Relaxed structures from a DFT study of a Ga vacancy near the interface of pseudomorphic Al0.25Ga0.75N on GaN(0001)

They can include metastable forms and reference structures, such as a clean host or a free molecule. Learned potentials proposed many of the starting structures, and made any amorphous part.

A periodic cell (Al20Ga139N160, charge +1), relaxed in r2SCAN:
319
Lattice="12.7344 0 0 0 11.0283 0 0 0 25.7721" pbc="T T T"
N 3.179 1.843 0.668
N 6.361 1.845 0.713
N 9.542 1.843 0.664
N 12.727 1.845 0.711
N 1.586 4.6 0.71
N 4.772 4.598 0.714
N 7.95 4.598 0.714
N 11.136 4.6 0.709
N 3.179 7.357 0.714
N 6.362 7.355 0.671
N 9.544 7.358 0.713
N 12.729 7.355 0.666
N 1.589 10.112 0.712
N 4.77 10.111 0.713
N 7.955 10.112 0.713
N 11.135 10.11 0.708
Ga 1.59 0.927 1.326
Ga 4.766 0.925 1.328
Ga 7.957 0.926 1.33
Ga 11.127 0.924 1.321
Ga 3.178 3.677 1.328
Ga 6.361 3.68 1.346
Ga 9.544 3.674 1.329
Ga 12.727 3.685 1.334
Ga 1.581 6.441 1.332
Ga 4.775 6.439 1.334
Ga 7.949 6.439 1.334
Ga 11.141 6.441 1.331
Ga 3.18 9.193 1.339
Ga 6.363 9.187 1.332
Ga 9.545 9.194 1.342
Ga 12.727 9.187 1.326
N 1.583 0.927 3.288
N 4.768 0.923 3.288
N 7.949 0.924 3.289
N 11.122 0.922 3.277
N 3.176 3.683 3.289
N 6.357 3.681 3.303
N 9.541 3.679 3.288
N 12.724 3.693 3.286
N 1.582 6.441 3.294
N 4.77 6.437 3.296
N 7.95 6.437 3.293
N 11.136 6.442 3.29
N 3.18 9.193 3.296
N 6.363 9.189 3.293
N 9.543 9.194 3.297
N 12.725 9.191 3.286
Ga 3.18 1.846 3.907
Ga 6.359 1.841 3.922
Ga 9.537 1.844 3.921
Ga 12.709 1.852 3.887
Ga 1.584 4.602 3.917
Ga 4.766 4.6 3.926
Ga 7.952 4.598 3.924
Ga 11.129 4.604 3.917
Ga 3.178 7.355 3.921
Ga 6.362 7.353 3.926
Ga 9.543 7.356 3.922
Ga 12.725 7.357 3.925
Ga 1.583 10.109 3.901
Ga 4.773 10.112 3.914
Ga 7.953 10.116 3.92
Ga 11.135 10.115 3.914
N 12.69 1.864 5.832
N 3.178 1.847 5.869
N 6.353 1.841 5.886
N 9.529 1.846 5.876
N 1.585 4.603 5.883
N 4.762 4.599 5.896
N 7.947 4.596 5.885
N 11.124 4.609 5.875
N 6.361 7.349 5.886
N 3.178 7.358 5.888
N 9.541 7.357 5.883
N 12.726 7.36 5.891
N 1.585 10.11 5.865
N 4.776 10.11 5.879
N 7.955 10.116 5.88
N 11.137 10.114 5.877
Ga 1.542 0.947 6.406
Ga 4.767 0.916 6.496
Ga 7.947 0.924 6.517
Ga 11.121 0.93 6.499
Ga 3.169 3.68 6.503
Ga 6.359 3.679 6.517
Ga 9.541 3.68 6.515
Ga 12.714 3.689 6.5
Ga 1.584 6.44 6.512
Ga 4.769 6.439 6.517
Ga 7.956 6.432 6.514
Ga 11.129 6.438 6.515
Ga 3.184 9.198 6.493
Ga 6.373 9.188 6.503
Ga 9.545 9.194 6.51
Ga 12.726 9.2 6.496
N 1.495 0.974 8.323
N 11.106 0.921 8.443
N 12.719 3.708 8.447
N 4.746 0.905 8.479
N 7.929 0.924 8.478
N 3.162 3.656 8.508
N 6.348 3.676 8.485
N 9.543 3.679 8.473
N 1.589 6.446 8.48
N 4.759 6.436 8.487
N 7.961 6.425 8.474
N 11.14 6.45 8.476
N 0.014 9.218 8.496
N 3.185 9.213 8.479
N 6.386 9.174 8.459
N 9.554 9.191 8.473
Ga 3.086 1.789 8.946
Ga 1.588 10.215 8.939
Ga 6.339 1.837 9.109
Ga 9.535 1.84 9.115
Ga 12.676 1.87 9.13
Ga 1.562 4.602 9.095
Ga 4.76 4.592 9.1
Ga 7.956 4.589 9.112
Ga 11.133 4.603 9.114
Ga 6.375 7.34 9.101
Ga 3.171 7.37 9.104
Ga 9.546 7.355 9.111
Ga 12.729 7.367 9.087
Ga 4.82 10.085 9.102
Ga 7.964 10.114 9.101
Ga 11.133 10.135 9.089
N 2.997 0.815 10.786
N 2.379 10.769 10.777
N 12.642 1.893 10.994
N 6.293 1.825 11.072
N 9.511 1.829 11.064
N 1.567 4.632 11.062
N 4.756 4.596 11.069
N 7.946 4.572 11.07
N 11.13 4.617 11.067
N 6.396 7.313 11.058
N -0.001 7.381 11.055
N 3.168 7.4 11.073
N 9.549 7.358 11.074
N 4.941 10.013 11.067
N 7.983 10.117 11.06
N 11.14 10.134 11.052
Ga 7.95 0.923 11.716
Ga 11.188 0.973 11.706
Ga 12.719 3.612 11.697
Ga 6.361 3.66 11.719
Ga 9.554 3.658 11.704
Ga 7.975 6.398 11.719
Ga 11.111 6.404 11.724
Ga 1.572 6.489 11.734
Ga 4.798 6.475 11.719
Ga 6.472 9.127 11.737
Ga 9.531 9.198 11.708
Ga 4.84 0.771 11.773
Ga 3.145 4.005 11.844
Ga 12.439 9.065 11.843
Ga 3.347 9.204 11.756
N 12.731 3.679 13.643
N 9.563 9.193 13.649
N 4.749 0.924 13.68
N 7.984 0.936 13.671
N 11.109 0.941 13.666
N 3.188 3.643 13.68
N 9.552 3.64 13.665
N 6.368 3.673 13.653
N 1.566 6.449 13.678
N 4.81 6.45 13.668
N 7.937 6.444 13.673
N 11.181 6.456 13.673
N 0.003 9.149 13.688
N 6.389 9.141 13.687
N 3.197 9.187 13.654
N 1.64 0.936 13.783
Ga 0.05 1.809 14.254
Al 3.15 1.802 14.282
Ga 6.373 1.837 14.309
Al 9.559 1.838 14.276
Ga 1.553 4.586 14.323
Ga 4.803 4.598 14.325
Ga 7.971 4.589 14.3
Ga 11.146 4.582 14.294
Al 0.005 7.335 14.313
Al 6.382 7.343 14.296
Ga 3.186 7.351 14.313
Ga 9.557 7.354 14.303
Ga 4.795 10.096 14.328
Ga 7.972 10.113 14.31
Ga 11.131 10.148 14.322
Ga 1.611 10.175 14.282
N 9.55 1.837 16.168
N 3.215 1.854 16.186
N 7.931 4.576 16.248
N 11.173 4.58 16.246
N 0.003 7.348 16.185
N 6.372 7.349 16.179
N 9.554 7.389 16.25
N 6.374 1.873 16.252
N 12.724 1.883 16.251
N 1.565 4.577 16.257
N 4.813 4.582 16.256
N 3.19 7.384 16.252
N 1.627 10.068 16.255
N 4.751 10.088 16.26
N 7.997 10.091 16.254
N 11.116 10.092 16.256
Ga 1.6 0.926 16.813
Ga 4.774 0.928 16.87
Ga 7.974 0.925 16.863
Ga 11.146 0.935 16.858
Ga 3.19 3.666 16.87
Al 6.374 3.674 16.861
Ga 9.555 3.665 16.857
Al 12.73 3.667 16.855
Ga 1.59 6.436 16.871
Ga 4.788 6.439 16.871
Ga 7.959 6.433 16.863
Ga 11.148 6.433 16.864
Ga 0.01 9.186 16.866
Al 3.182 9.189 16.863
Ga 6.376 9.181 16.868
Al 9.557 9.19 16.861
N 0.001 3.681 18.744
N 6.368 3.676 18.745
N 3.189 9.188 18.748
N 9.552 9.19 18.745
N 1.629 0.939 18.792
N 4.748 0.937 18.818
N 7.994 0.939 18.813
N 11.109 0.938 18.812
N 3.186 3.643 18.818
N 9.552 3.638 18.809
N 1.561 6.454 18.816
N 4.811 6.453 18.817
N 7.928 6.452 18.812
N 11.176 6.453 18.813
N 0 9.152 18.816
N 6.371 9.151 18.815
Ga 0.007 1.843 19.407
Al 3.181 1.836 19.411
Ga 6.37 1.845 19.423
Al 9.554 1.839 19.418
Ga 1.585 4.592 19.422
Ga 4.783 4.592 19.425
Ga 7.956 4.591 19.42
Ga 11.15 4.591 19.42
Al 0 7.354 19.42
Ga 3.186 7.361 19.426
Al 6.371 7.352 19.421
Ga 9.553 7.36 19.422
Ga 1.6 10.114 19.411
Ga 4.772 10.105 19.423
Ga 7.968 10.108 19.422
Ga 11.138 10.109 19.419
N 3.183 1.839 21.3
N 9.55 1.84 21.304
N 0 7.353 21.305
N 6.367 7.354 21.306
N 0.001 1.878 21.367
N 6.367 1.878 21.376
N 1.558 4.578 21.375
N 4.808 4.578 21.377
N 7.925 4.578 21.374
N 11.174 4.578 21.374
N 3.184 7.392 21.377
N 9.55 7.392 21.375
N 1.625 10.093 21.369
N 4.743 10.091 21.376
N 7.991 10.092 21.375
N 11.109 10.092 21.374
Ga 1.597 0.925 21.973
Ga 4.767 0.925 21.976
Ga 7.965 0.925 21.977
Ga 11.137 0.926 21.973
Ga 3.182 3.669 21.976
Al 6.367 3.678 21.979
Ga 9.55 3.671 21.977
Al 12.733 3.676 21.975
Ga 1.584 6.439 21.978
Ga 4.782 6.439 21.98
Ga 7.952 6.438 21.979
Ga 11.148 6.439 21.977
Ga 0 9.186 21.974
Al 3.182 9.193 21.977
Ga 6.367 9.184 21.979
Al 9.55 9.192 21.978
N 1.623 0.942 23.931
N 4.737 0.942 23.932
N 7.99 0.942 23.932
N 11.104 0.942 23.93
N 3.181 3.639 23.932
N 9.546 3.639 23.931
N 6.364 3.679 23.87
N 12.731 3.679 23.867
N 1.554 6.457 23.933
N 4.808 6.456 23.935
N 7.921 6.456 23.934
N 11.174 6.457 23.932
N 3.18 9.193 23.87
N 6.364 9.152 23.934
N 9.547 9.192 23.869
N 12.732 9.153 23.93
Al 3.18 1.841 24.539
Ga 6.364 1.846 24.531
Al 9.546 1.841 24.537
Ga 12.731 1.845 24.528
Ga 1.585 4.596 24.528
Ga 4.776 4.596 24.532
Ga 7.952 4.596 24.532
Ga 11.142 4.597 24.528
Ga 3.18 7.359 24.532
Al 6.364 7.355 24.543
Ga 9.547 7.359 24.531
Al 12.731 7.355 24.539
Ga 1.592 10.11 24.529
Ga 4.769 10.11 24.53
Ga 7.96 10.11 24.531
Ga 11.136 10.11 24.526

A periodic cell (Al20Ga139N160, charge +1), relaxed in r2SCAN:
319
Lattice="12.7344 0 0 0 11.0283 0 0 0 25.7721" pbc="T T T"
N 0.007 1.843 0.719
N 3.19 1.842 0.673
N 6.374 1.843 0.716
N 9.56 1.84 0.673
N 1.596 4.598 0.719
N 4.783 4.598 0.716
N 7.965 4.596 0.716
N 11.153 4.597 0.719
N 0.007 7.356 0.675
N 3.187 7.359 0.718
N 6.372 7.356 0.67
N 9.559 7.357 0.718
N 1.599 10.112 0.719
N 4.778 10.112 0.717
N 7.967 10.111 0.718
N 11.149 10.112 0.72
Ga 1.604 0.926 1.343
Ga 4.778 0.925 1.34
Ga 7.973 0.926 1.34
Ga 11.147 0.925 1.346
Ga 3.19 3.675 1.341
Ga 9.56 3.673 1.342
Ga 1.593 6.44 1.347
Ga 4.785 6.441 1.34
Ga 7.961 6.44 1.338
Ga 11.156 6.439 1.344
Ga 0.007 9.189 1.347
Ga 6.372 9.189 1.34
Ga 0.008 3.678 1.357
Ga 6.374 3.68 1.35
Ga 3.188 9.195 1.356
Ga 9.559 9.194 1.355
N 1.61 0.929 3.306
N 4.789 0.928 3.302
N 7.98 0.929 3.302
N 11.162 0.926 3.309
N 0.017 3.68 3.317
N 3.197 3.685 3.303
N 6.382 3.686 3.307
N 9.57 3.681 3.305
N 1.602 6.442 3.311
N 4.787 6.447 3.302
N 7.971 6.443 3.298
N 11.162 6.44 3.308
N 0.016 9.198 3.311
N 3.193 9.202 3.314
N 6.378 9.199 3.302
N 9.568 9.198 3.313
Ga 0.021 1.843 3.948
Ga 3.201 1.849 3.936
Ga 6.386 1.846 3.931
Ga 9.573 1.845 3.943
Ga 1.607 4.603 3.944
Ga 4.79 4.608 3.932
Ga 7.978 4.604 3.93
Ga 11.162 4.601 3.943
Ga 0.014 7.364 3.95
Ga 3.195 7.365 3.941
Ga 6.381 7.362 3.934
Ga 9.566 7.357 3.935
Ga 1.604 10.124 3.948
Ga 4.787 10.119 3.94
Ga 7.973 10.118 3.933
Ga 11.16 10.118 3.948
N 0.038 1.841 5.918
N 9.589 1.845 5.907
N 3.215 1.857 5.896
N 6.397 1.851 5.893
N 1.612 4.604 5.913
N 4.798 4.616 5.894
N 7.989 4.607 5.89
N 11.177 4.601 5.91
N 0.02 7.374 5.915
N 3.196 7.377 5.907
N 6.386 7.367 5.893
N 9.575 7.359 5.897
N 1.609 10.139 5.918
N 4.786 10.125 5.907
N 7.979 10.12 5.893
N 11.167 10.122 5.917
Ga 4.803 0.941 6.525
Ga 7.99 0.929 6.522
Ga 3.215 3.69 6.527
Ga 6.395 3.694 6.516
Ga 9.577 3.687 6.53
Ga 1.611 6.445 6.534
Ga 7.978 6.445 6.522
Ga 11.165 6.441 6.535
Ga 4.792 6.456 6.523
Ga 3.19 9.214 6.548
Ga 6.384 9.206 6.523
Ga 9.569 9.197 6.527
Ga 1.642 0.947 6.554
Ga 11.181 0.93 6.552
Ga 0.027 3.672 6.552
Ga 0.027 9.211 6.554
N 4.822 0.95 8.488
N 8.008 0.93 8.48
N 11.211 0.929 8.531
N 1.699 0.977 8.545
N 0.039 3.643 8.536
N 3.229 3.705 8.489
N 6.401 3.702 8.473
N 9.586 3.685 8.489
N 1.61 6.443 8.495
N 7.974 6.449 8.481
N 11.173 6.434 8.498
N 4.785 6.475 8.482
N 0.042 9.227 8.535
N 3.169 9.236 8.531
N 6.377 9.214 8.482
N 9.567 9.193 8.487
Ga 9.597 1.847 9.122
Ga 6.425 1.865 9.1
Ga 1.627 4.603 9.114
Ga 4.819 4.639 9.102
Ga 7.995 4.612 9.111
Ga 11.18 4.588 9.129
Ga 0.024 7.367 9.126
Ga 3.19 7.385 9.124
Ga 6.385 7.377 9.112
Ga 9.57 7.35 9.118
Ga 4.791 10.139 9.109
Ga 7.974 10.121 9.113
Ga 11.149 10.108 9.133
Ga 0.091 1.802 9.18
Ga 3.292 1.903 9.217
Ga 1.602 10.2 9.179
N 9.603 1.828 11.076
N 6.413 1.869 11.052
N 1.653 4.547 11.068
N 11.22 4.527 11.088
N 4.811 4.649 11.054
N 8.003 4.606 11.067
N 9.566 7.319 11.075
N 0.024 7.361 11.08
N 3.151 7.438 11.083
N 6.363 7.388 11.066
N 7.943 10.116 11.069
N 11.095 10.07 11.083
N 4.734 10.196 11.062
N 0.186 1.577 11.248
N 1.452 10.386 11.245
Ga 4.737 1.046 11.618
Ga 3.274 3.594 11.62
Ga 7.976 0.922 11.709
Ga 0.095 3.603 11.731
Ga 6.4 3.707 11.682
Ga 9.581 3.665 11.718
Ga 1.609 6.423 11.715
Ga 7.953 6.44 11.71
Ga 11.166 6.401 11.714
Ga 4.764 6.483 11.706
Ga 6.338 9.23 11.706
Ga 9.511 9.156 11.707
Ga 3.152 9.301 11.726
N 1.426 0.817 11.763
Ga 11.133 0.842 11.755
Ga 12.666 9.191 11.754
N 1.498 0.862 13.378
N 4.701 0.942 13.587
N 3.168 3.607 13.589
N 12.726 3.644 13.649
N 6.355 3.675 13.624
N 3.148 9.191 13.645
N 9.51 9.166 13.649
N 7.957 0.928 13.663
N 11.053 0.898 13.689
N 9.536 3.624 13.67
N 1.546 6.429 13.663
N 4.781 6.448 13.658
N 7.904 6.443 13.664
N 11.155 6.422 13.667
N 12.675 9.113 13.688
N 6.331 9.155 13.657
Al 3.132 1.811 14.146
Ga 12.67 1.803 14.241
Ga 1.53 10.067 14.24
Ga 6.331 1.838 14.255
Al 9.508 1.826 14.284
Ga 1.589 4.571 14.264
Ga 4.758 4.58 14.253
Ga 7.943 4.589 14.284
Ga 11.126 4.572 14.288
Ga 3.164 7.343 14.281
Al 6.344 7.348 14.267
Ga 9.529 7.33 14.291
Al 12.71 7.313 14.283
Ga 4.747 10.118 14.261
Ga 7.927 10.1 14.288
Ga 11.09 10.074 14.315
N 3.123 1.804 16.059
N 9.521 1.826 16.169
N 12.716 1.847 16.193
N 6.33 1.862 16.211
N 1.546 4.559 16.213
N 4.777 4.559 16.208
N 7.906 4.566 16.234
N 11.156 4.559 16.236
N 6.344 7.342 16.157
N 12.716 7.331 16.167
N 3.161 7.379 16.228
N 9.532 7.371 16.241
N 1.591 10.089 16.191
N 4.718 10.088 16.211
N 7.964 10.079 16.238
N 11.082 10.072 16.253
Ga 1.569 0.905 16.831
Ga 4.726 0.917 16.809
Ga 7.93 0.911 16.843
Ga 11.11 0.907 16.842
Ga 3.159 3.637 16.809
Al 6.341 3.664 16.826
Ga 9.528 3.658 16.849
Al 12.719 3.656 16.821
Ga 1.57 6.418 16.842
Ga 4.758 6.421 16.835
Ga 7.929 6.425 16.847
Al 3.158 9.185 16.818
Ga 6.338 9.174 16.84
Ga 12.711 9.166 16.841
Ga 11.129 6.419 16.852
Al 9.521 9.172 16.851
N 6.348 3.667 18.717
N 12.72 3.66 18.712
N 3.162 9.184 18.709
N 9.53 9.179 18.737
N 1.608 0.928 18.78
N 4.715 0.933 18.769
N 7.969 0.93 18.795
N 11.094 0.93 18.793
N 3.167 3.618 18.769
N 9.534 3.63 18.8
N 1.545 6.437 18.793
N 4.79 6.44 18.789
N 7.908 6.443 18.799
N 11.16 6.441 18.802
N 6.344 9.145 18.793
N 12.721 9.142 18.793
Al 3.165 1.828 19.398
Ga 6.343 1.837 19.398
Al 9.533 1.829 19.404
Ga 12.719 1.835 19.405
Ga 1.573 4.575 19.396
Ga 4.762 4.579 19.396
Ga 7.934 4.582 19.406
Ga 11.136 4.579 19.406
Al 6.348 7.343 19.403
Ga 9.534 7.347 19.413
Al 12.722 7.341 19.405
Ga 3.168 7.351 19.399
Ga 1.582 10.097 19.404
Ga 4.747 10.101 19.396
Ga 7.943 10.098 19.409
Ga 11.121 10.096 19.407
N 3.173 1.832 21.286
N 9.541 1.831 21.292
N 6.356 7.347 21.292
N 12.726 7.346 21.293
N 6.354 1.87 21.356
N 12.726 1.87 21.36
N 1.551 4.568 21.355
N 4.796 4.569 21.355
N 7.916 4.57 21.363
N 11.169 4.569 21.363
N 3.174 7.387 21.357
N 9.542 7.383 21.368
N 1.615 10.086 21.359
N 4.73 10.087 21.354
N 7.981 10.085 21.364
N 11.101 10.084 21.363
Ga 1.59 0.918 21.972
Ga 4.758 0.918 21.969
Ga 7.954 0.918 21.97
Ga 11.127 0.917 21.972
Ga 3.175 3.662 21.969
Al 6.356 3.671 21.968
Ga 9.542 3.663 21.971
Al 12.728 3.67 21.971
Ga 1.578 6.431 21.968
Ga 4.771 6.431 21.968
Ga 7.942 6.431 21.972
Ga 11.142 6.43 21.973
Al 3.175 9.186 21.969
Ga 6.355 9.178 21.969
Al 9.542 9.185 21.973
Ga 12.726 9.177 21.972
N 1.625 0.938 23.928
N 4.738 0.938 23.927
N 7.992 0.939 23.928
N 11.107 0.937 23.929
N 3.181 3.634 23.927
N 9.55 3.635 23.928
N -0.001 3.674 23.865
N 6.364 3.675 23.863
N 1.555 6.451 23.927
N 4.807 6.452 23.926
N 7.922 6.452 23.93
N 11.177 6.452 23.93
N 6.364 9.15 23.927
N 12.733 9.149 23.929
N 3.181 9.189 23.863
N 9.549 9.19 23.867
Ga -0.001 1.841 24.535
Al 3.183 1.838 24.543
Ga 6.366 1.842 24.532
Al 9.551 1.837 24.542
Ga 1.587 4.592 24.535
Ga 4.777 4.592 24.532
Ga 7.954 4.591 24.532
Ga 11.146 4.592 24.535
Al 0 7.351 24.544
Ga 3.182 7.356 24.533
Al 6.365 7.352 24.541
Ga 9.551 7.356 24.534
Ga 1.594 10.106 24.535
Ga 4.769 10.106 24.533
Ga 7.961 10.106 24.533
Ga 11.138 10.106 24.535

A periodic cell (Al20Ga139N160, charge +1), relaxed in r2SCAN:
319
Lattice="12.7344 0 0 0 11.0283 0 0 0 25.7721" pbc="T T T"
N -0.001 1.831 0.718
N 3.183 1.83 0.672
N 6.366 1.831 0.719
N 9.55 1.829 0.674
N 1.589 4.585 0.718
N 4.775 4.585 0.718
N 7.956 4.585 0.718
N 11.144 4.585 0.718
N -0.001 7.344 0.672
N 3.182 7.346 0.717
N 6.365 7.345 0.672
N 9.551 7.347 0.717
N 1.593 10.1 0.718
N 4.773 10.102 0.718
N 7.96 10.101 0.719
N 11.14 10.102 0.718
Ga 1.596 0.913 1.343
Ga 4.768 0.914 1.345
Ga 7.963 0.914 1.345
Ga 11.137 0.914 1.345
Ga 3.182 3.66 1.344
Ga 9.55 3.661 1.344
Ga 1.586 6.425 1.341
Ga 4.78 6.426 1.341
Ga 7.953 6.428 1.339
Ga 11.146 6.426 1.341
Ga 6.366 9.177 1.342
Ga 12.732 9.176 1.341
Ga 0 3.666 1.356
Ga 6.366 3.666 1.355
Ga 3.184 9.181 1.352
Ga 9.55 9.183 1.354
N 1.593 0.901 3.305
N 4.77 0.905 3.308
N 7.96 0.906 3.308
N 11.143 0.905 3.308
N 0.001 3.654 3.315
N 3.181 3.652 3.307
N 6.365 3.657 3.314
N 9.552 3.655 3.306
N 1.589 6.412 3.304
N 4.777 6.413 3.302
N 7.957 6.417 3.3
N 11.143 6.413 3.302
N 3.185 9.173 3.309
N 6.365 9.174 3.305
N 9.552 9.176 3.312
N 12.732 9.171 3.302
Ga 0.004 1.816 3.946
Ga 3.179 1.817 3.95
Ga 6.364 1.818 3.944
Ga 9.553 1.819 3.948
Ga 1.592 4.572 3.943
Ga 4.771 4.574 3.94
Ga 7.96 4.578 3.935
Ga 11.144 4.573 3.94
Ga 3.184 7.332 3.931
Ga 6.366 7.335 3.936
Ga 9.551 7.334 3.933
Ga 12.733 7.332 3.935
Ga 1.591 10.089 3.931
Ga 4.775 10.095 3.942
Ga 7.958 10.094 3.938
Ga 11.144 10.095 3.942
N 0.014 1.802 5.917
N 3.17 1.803 5.918
N 6.36 1.81 5.911
N 9.558 1.81 5.913
N 1.592 4.559 5.91
N 4.766 4.56 5.905
N 7.96 4.57 5.897
N 11.151 4.56 5.905
N -0.001 7.324 5.894
N 3.185 7.323 5.891
N 6.365 7.329 5.896
N 9.553 7.328 5.894
N 1.591 10.075 5.892
N 4.771 10.092 5.909
N 7.959 10.088 5.9
N 11.148 10.092 5.91
Ga 7.959 0.897 6.538
Ga 0.004 3.636 6.55
Ga 6.367 3.652 6.532
Ga 9.551 3.652 6.533
Ga 1.592 6.403 6.517
Ga 4.776 6.402 6.521
Ga 7.959 6.41 6.524
Ga 11.141 6.402 6.522
Ga 0.005 9.16 6.525
Ga 3.179 9.159 6.523
Ga 6.366 9.168 6.526
Ga 9.552 9.167 6.526
Ga 1.592 0.862 6.552
Ga 4.763 0.9 6.552
Ga 11.155 0.9 6.552
Ga 3.179 3.637 6.55
N 1.592 0.8 8.543
N 4.738 0.909 8.534
N 7.959 0.903 8.502
N 11.181 0.908 8.534
N 0.014 3.61 8.531
N 3.171 3.611 8.528
N 6.367 3.649 8.493
N 9.552 3.649 8.492
N 1.592 6.396 8.471
N 4.779 6.389 8.479
N 7.959 6.41 8.482
N 11.139 6.388 8.48
N 0 9.144 8.487
N 3.185 9.143 8.487
N 6.363 9.171 8.487
N 9.556 9.171 8.49
Ga 6.355 1.816 9.13
Ga 9.564 1.816 9.129
Ga 1.593 4.575 9.126
Ga 4.771 4.556 9.123
Ga 7.96 4.573 9.119
Ga 11.146 4.555 9.124
Ga 3.189 7.3 9.102
Ga 6.365 7.326 9.108
Ga 9.553 7.325 9.111
Ga 12.729 7.301 9.101
Ga 4.768 10.083 9.11
Ga 7.958 10.088 9.117
Ga 11.153 10.083 9.111
Ga 0.071 1.774 9.182
Ga 3.114 1.776 9.18
Ga 1.593 9.99 9.217
N 12.729 7.324 11.049
N 6.305 1.813 11.089
N 9.615 1.814 11.086
N 1.594 4.632 11.074
N 4.752 4.563 11.08
N 7.962 4.577 11.078
N 11.162 4.56 11.081
N 3.187 7.324 11.053
N 6.361 7.343 11.061
N 9.557 7.34 11.067
N 4.707 10.104 11.063
N 7.957 10.101 11.074
N 11.215 10.104 11.065
N 0.303 1.802 11.248
N 2.884 1.808 11.24
Ga 0.11 9.178 11.622
Ga 3.068 9.184 11.608
Ga 4.688 0.887 11.737
Ga 7.96 0.911 11.71
Ga 11.229 0.887 11.741
Ga 0.048 3.715 11.741
Ga 3.137 3.717 11.75
Ga 6.358 3.666 11.709
Ga 9.56 3.663 11.721
Ga 1.59 6.449 11.705
Ga 4.775 6.427 11.709
Ga 7.957 6.429 11.708
Ga 11.145 6.424 11.71
Ga 6.343 9.184 11.702
Ga 9.575 9.185 11.692
N 1.596 1.113 11.788
N 1.619 1.098 13.378
N 6.364 3.701 13.649
N 0.022 9.201 13.595
N 3.159 9.24 13.566
N 9.556 9.216 13.632
N 4.734 0.966 13.666
N 7.99 0.96 13.661
N 11.123 0.964 13.669
N 3.186 3.715 13.684
N 9.553 3.664 13.673
N 12.732 3.748 13.665
N 1.56 6.491 13.657
N 4.803 6.489 13.661
N 7.926 6.472 13.663
N 11.173 6.487 13.662
N 6.359 9.181 13.655
Al 3.197 1.915 14.214
Ga 12.722 1.911 14.24
Ga 1.589 10.182 14.174
Ga 6.369 1.863 14.284
Al 9.549 1.862 14.271
Ga 4.787 4.642 14.297
Ga 7.958 4.617 14.289
Ga 11.129 4.641 14.298
Ga 1.591 4.654 14.31
Al 0.005 7.394 14.25
Ga 3.176 7.398 14.262
Al 6.367 7.379 14.268
Ga 9.547 7.378 14.282
Ga 4.763 10.13 14.259
Ga 7.958 10.13 14.277
Ga 11.152 10.128 14.264
N 3.163 1.864 16.106
N 0 7.392 16.142
N 1.622 10.155 16.147
N 0.011 1.902 16.191
N 6.361 1.897 16.232
N 9.55 1.861 16.159
N 1.559 4.616 16.247
N 4.805 4.607 16.243
N 7.926 4.6 16.239
N 11.17 4.608 16.243
N 3.179 7.428 16.215
N 6.365 7.377 16.158
N 9.548 7.413 16.233
N 4.738 10.116 16.21
N 7.988 10.114 16.229
N 11.114 10.115 16.215
Ga 4.756 0.947 16.821
Ga 7.962 0.944 16.844
Ga 11.14 0.947 16.826
Ga 1.595 0.957 16.832
Ga 3.18 3.695 16.836
Al 6.365 3.7 16.844
Ga 9.548 3.693 16.85
Al 12.733 3.706 16.834
Ga 1.583 6.478 16.842
Ga 4.776 6.471 16.843
Ga 7.95 6.461 16.847
Ga 11.15 6.471 16.844
Ga 0.008 9.223 16.817
Al 3.173 9.231 16.809
Ga 6.362 9.208 16.838
Al 9.55 9.214 16.834
N 6.364 3.695 18.731
N 12.732 3.692 18.721
N 3.172 9.217 18.702
N 9.55 9.211 18.723
N 1.622 0.959 18.781
N 4.734 0.959 18.778
N 7.989 0.957 18.795
N 11.112 0.959 18.782
N 3.181 3.654 18.788
N 9.549 3.657 18.8
N 1.557 6.476 18.792
N 4.802 6.476 18.795
N 7.923 6.472 18.799
N 11.176 6.475 18.796
N 0.005 9.178 18.774
N 6.361 9.173 18.791
Al 3.181 1.856 19.401
Ga 6.362 1.861 19.403
Al 9.55 1.855 19.402
Ga 12.732 1.864 19.405
Ga 1.584 4.611 19.401
Ga 4.777 4.612 19.404
Ga 7.951 4.61 19.411
Ga 11.147 4.612 19.405
Al 0 7.377 19.4
Ga 3.179 7.386 19.401
Al 6.364 7.372 19.404
Ga 9.549 7.379 19.407
Ga 1.595 10.128 19.403
Ga 4.762 10.126 19.396
Ga 7.962 10.124 19.405
Ga 11.138 10.126 19.398
N 3.181 1.848 21.289
N 9.551 1.847 21.291
N -0.001 7.367 21.289
N 6.365 7.364 21.293
N -0.001 1.886 21.36
N 6.363 1.885 21.36
N 1.557 4.588 21.358
N 4.805 4.588 21.361
N 7.924 4.586 21.366
N 11.175 4.588 21.362
N 3.181 7.404 21.358
N 9.549 7.401 21.363
N 1.623 10.103 21.358
N 4.738 10.102 21.355
N 7.99 10.1 21.361
N 11.11 10.101 21.356
Ga 1.597 0.934 21.972
Ga 4.766 0.932 21.97
Ga 7.963 0.933 21.97
Ga 11.135 0.932 21.971
Al -0.001 3.686 21.97
Ga 3.181 3.679 21.97
Al 6.364 3.685 21.971
Ga 9.55 3.678 21.971
Ga 1.583 6.449 21.968
Ga 4.779 6.448 21.97
Ga 7.95 6.447 21.972
Ga 11.149 6.448 21.97
Al 3.181 9.201 21.971
Ga 6.364 9.194 21.969
Al 9.55 9.2 21.97
Ga 12.733 9.194 21.971
N 1.625 0.941 23.928
N 4.739 0.941 23.927
N 7.992 0.941 23.928
N 11.107 0.941 23.928
N 3.182 3.637 23.927
N 9.55 3.637 23.929
N -0.001 3.677 23.864
N 6.365 3.677 23.865
N 1.556 6.455 23.926
N 4.808 6.455 23.928
N 7.923 6.455 23.93
N 11.176 6.455 23.928
N 3.182 9.193 23.864
N 6.365 9.152 23.927
N 9.55 9.193 23.864
N 12.733 9.152 23.928
Al 3.182 1.838 24.543
Ga 6.365 1.843 24.534
Al 9.55 1.838 24.543
Ga 12.733 1.843 24.534
Ga 1.587 4.593 24.533
Ga 4.777 4.593 24.533
Ga 7.954 4.593 24.534
Ga 11.145 4.593 24.534
Al -0.001 7.352 24.542
Ga 3.182 7.357 24.533
Al 6.365 7.353 24.542
Ga 9.55 7.358 24.533
Ga 1.594 10.108 24.534
Ga 4.77 10.108 24.534
Ga 7.961 10.108 24.534
Ga 11.137 10.108 24.534
